r2SCAN predicts that Pd₂RuSc₃ [P4/mmm, No. 123] has an a of 3.251 Å, a length of lattice vector c of 9.865 Å, a calculated density of 7.148 g/cm^3, a ⟨dNN⟩ of 2.796 Å and a shortest nearest-neighbor distance of 2.765 Å.
HSE06 gives a neutral boron vacancy defect (VB) in K₃BP₂ [C2/c, No. 15] (24-atom simulation cell, with respect to the elemental phases) a ΔEf of 1.14 eV.
HSE06 predicts that the (100) facet of ReSrO₃ [C2/m, No. 12] (12.3 Å thin film) (remark: doubtful: it includes the strain energy of another functional's geometry) has a surface formation energy of 0.45 J/m^2.
r²SCAN+SOC predicts that a neutral Mo vacancy in WMo2CrN4 [P-6m2] (32-atom cell, from the pure elements) has a ΔEf of 0.16 eV.
r2SCAN gives the (100) facet of AgRh₂Zr₂ [P4/mbm, No. 127] (3.7 Å thin film) (remark: doubtful) a density of states N(E) averaged over approximately EF ± 0.2 eV of 0.702 states/eV per atom.
PBEsol predicts that the (010) facet of CuAgO₂ [P2₁/c, No. 14] (6.5 Å thin film) has an E_vac − E_VBM of 5.42 eV.
r2SCAN predicts that neutral zirconium on the lutetium site (ZrLu) (site 1 of 2) in Zr₃Lu₄O₁₂ [P1̄, No. 2] (38-atom simulation cell, with respect to the elemental phases) has a ΔEf of 2.07 eV.
rVV10 predicts that the (110) facet of AuPtTi [I4mm, No. 107] (11.8 Å thin film) (remark: doubtful: it includes the strain energy of another functional's geometry) has a surface formation energy of 1.56 J/m^2.